Simulation summary

Q: What does LAK on r2SCAN geometries give for an O atom (bonded to 3 In and 1 Zn at 2.00 to 2.49 Å) in InGaZnO$_{4}$ (amorphous, low density, 5.53 g/cm³) (pristine structure from quench run 1) (remark: such values missed their lab check; a learned potential made the glass)?
A: The ¹⁷O quadrupole coupling C_Q (eQV_zz/h) is -2.35 MHz.